Computed values

PBEsol run on CNb₂O(112̄0) (P6̄m2, no. 187), 9.0 Å film (remark: doubtful: it includes the strain energy of another functional's geometry) finished: surface energy = 2.78 J/m²